First-principles data

With r²SCAN, we obtain for tetragonal BaAuSn2Ge (I4mm) an imaginary part of the interband dielectric function at 0.5 eV of 34, an imaginary part of the interband dielectric function at 0.75 eV of 26, an imaginary part of the interband dielectric function at 1 eV of 28, an imaginary part of the interband dielectric function at 1.25 eV of 27, an imaginary part of the interband dielectric function at 1.5 eV of 29 and an imaginary part of the interband dielectric function at 2 eV of 25.
With r²SCAN, we obtain for tetragonal CoNiZn2 (P4/mmm) an imaginary part of the interband dielectric function at 3 eV of 8.7 and an imaginary part of the interband dielectric function at 5 eV of 9.7.
Calculations on Ti2RhGa (F-43m) with r²SCAN yield an imaginary part of the interband dielectric function at 3 eV of 18 and an imaginary part of the interband dielectric function at 5 eV of 10.
With r²SCAN, we obtain for monoclinic Ca4MgIn (C2/m) an imaginary part of the interband dielectric function at 3 eV of 4.2 and an imaginary part of the interband dielectric function at 5 eV of 2.6.
With r²SCAN, we obtain for monoclinic La3In4Ga2 (C2/m) an imaginary part of the interband dielectric function at 0.5 eV of 19, an imaginary part of the interband dielectric function at 0.75 eV of 18, an imaginary part of the interband dielectric function at 1 eV of 24, an imaginary part of the interband dielectric function at 1.25 eV of 25, an imaginary part of the interband dielectric function at 1.5 eV of 19 and an imaginary part of the interband dielectric function at 2 eV of 17.
Calculations on CaZn11Ga (C2/m) with r²SCAN yield an imaginary part of the interband dielectric function at 0.5 eV of 100, an imaginary part of the interband dielectric function at 0.75 eV of 83, an imaginary part of the interband dielectric function at 1 eV of 72, an imaginary part of the interband dielectric function at 1.25 eV of 58, an imaginary part of the interband dielectric function at 1.5 eV of 49 and an imaginary part of the interband dielectric function at 2 eV of 36.
With r²SCAN, we obtain for tetragonal La2YPt3Ge4 (P-4m2) an imaginary part of the interband dielectric function at 3 eV of 13 and an imaginary part of the interband dielectric function at 5 eV of 7.7.
With r²SCAN, we obtain for orthorhombic HfNi5P4 (Immm) an imaginary part of the interband dielectric function at 0.5 eV of 60, an imaginary part of the interband dielectric function at 0.75 eV of 30, an imaginary part of the interband dielectric function at 1 eV of 25, an imaginary part of the interband dielectric function at 1.25 eV of 21, an imaginary part of the interband dielectric function at 1.5 eV of 17 and an imaginary part of the interband dielectric function at 2 eV of 17.
With r²SCAN, we obtain for orthorhombic Ta4W3Ir (Pmmm) an imaginary part of the interband dielectric function at 3 eV of 16 and an imaginary part of the interband dielectric function at 5 eV of 17.
With r²SCAN, we obtain for rhombohedral CoNi (R-3m) an imaginary part of the interband dielectric function at 3 eV of 15 and an imaginary part of the interband dielectric function at 5 eV of 4.1.
Calculations on monoclinic Y3Pd3Al8 (C2/m) with r²SCAN yield an imaginary part of the interband dielectric function at 3 eV of 14 and an imaginary part of the interband dielectric function at 5 eV of 7.7.
With r²SCAN, we obtain for ZnGa8Al6 (P-3) an imaginary part of the interband dielectric function at 0.5 eV of 274, an imaginary part of the interband dielectric function at 0.75 eV of 122, an imaginary part of the interband dielectric function at 1 eV of 71, an imaginary part of the interband dielectric function at 1.25 eV of 47, an imaginary part of the interband dielectric function at 1.5 eV of 38 and an imaginary part of the interband dielectric function at 2 eV of 28.
With r²SCAN, we obtain for Hf4AlGe (P4/mcc) an imaginary part of the interband dielectric function at 0.5 eV of 47, an imaginary part of the interband dielectric function at 0.75 eV of 29, an imaginary part of the interband dielectric function at 1 eV of 26, an imaginary part of the interband dielectric function at 1.25 eV of 24, an imaginary part of the interband dielectric function at 1.5 eV of 18 and an imaginary part of the interband dielectric function at 2 eV of 14.
With r²SCAN, we obtain for tetragonal Y3Rh2Pt (P4/mmm) an imaginary part of the interband dielectric function at 3 eV of 8.1 and an imaginary part of the interband dielectric function at 5 eV of 9.2.
With r²SCAN, we obtain for monoclinic Mg2Al (C2/m) an imaginary part of the interband dielectric function at 3 eV of 3.8 and an imaginary part of the interband dielectric function at 5 eV of 0.85.
Calculations on Pd6Cu5Ga (Cmmm) with r²SCAN yield an imaginary part of the interband dielectric function at 0.5 eV of 29, an imaginary part of the interband dielectric function at 0.75 eV of 22, an imaginary part of the interband dielectric function at 1 eV of 33, an imaginary part of the interband dielectric function at 1.25 eV of 33, an imaginary part of the interband dielectric function at 1.5 eV of 30 and an imaginary part of the interband dielectric function at 2 eV of 18.